Simulation summary

Formula & System & Method & Remark & Work function [eV] \\
\hline
NbS$_2$ & sheet & DFT (PBE) & - & 5.33 \\
MoReS$_4$ & sheet, biaxially strained in plane by +3% & DFT (PBE) & - & 4.36 \\
HfSrTe$_6$ & sheet, biaxially strained in plane by +4% & BLYP & doubtful & 5.48 \\
Se$_4$SnTi & sheet & DFT-LDA & - & 5.99 \\
BrNiS & sheet, uniaxially strained by +6% along a shortest lattice vector & rSCAN & - & 5.57 \\
AsBrV & sheet, lattice fixed to that of TaAsBr & DFT (PBE) & doubtful & 4.22 \\
Fe$_2$PSbSe$_6$ & sheet, biaxially strained in plane by +1.5% & revPBE & doubtful & 4.26 \\
Se$_2$V & sheet & revPBE & doubtful & 5.23 \\
SeSnTe & sheet, lattice fixed to that of MoSeTe & DFT (r2SCAN) & doubtful & 5.74 \\
WSe2 & sheet & DFT (PBE) & - & 4.33 \\
SeTeZr & sheet & DFT (PBEsol) & - & 4.94 \\
SSeV & sheet, lattice fixed to that of TiSSe & DFT-LDA & doubtful & 5.34 \\
SnTe$_4$Zr & sheet, biaxially strained in plane by +1.6% & DFT (PBEsol) & - & 5.32 \\
S$_2$Se$_2$SnTa & sheet, biaxially strained in plane by +1.6% & MS2 & doubtful & 5.27 \\
ordered NiSe$_{0.5}$Te$_{0.5}$ & sheet & AM05 & doubtful & 4.83 \\
Mn4Se3Te & sheet, +1.5% uniaxial strain along a shortest lattice vector, other dimensions held & DFT (PBEsol) & doubtful & 4.21 \\
ScSbSe2Te2 & sheet & DFT (PBE) & - & 5.53 \\
AlPSe$_2$Te$_2$ & sheet, lattice fixed to that of AlVSe$_2$Te$_2$ & DFT (PBEsol) & - & 5.06 \\
HfSe$_2$SnTe$_2$ & sheet & revPBE & doubtful & 5.44 \\
ordered Zr$_{0.5}$Ti$_{0.5}$Te$_2$ & sheet & DFT (PBEsol) & - & 4.91 \\
TaS2 & sheet, +2% biaxial strain in its plane & DFT (PBEsol) & - & 6.03 \\
HfSe$_8$Sn$_2$Zr & sheet & DFT (PBE) & - & 5.72 \\
ordered HfTe$_{1.5}$S$_{1.5}$ & sheet, biaxially strained in plane by +2% & DFT (PBE) & - & 4.83 \\
LuS$_2$Se$_2$Ta & sheet, biaxially strained in plane by +1% & DFT (PBEsol) & doubtful & 5.74 \\